At the r2SCAN meta-GGA level, Cs3VO4 in P21/m shows an average volume per atom of 23.2 Å³/atom.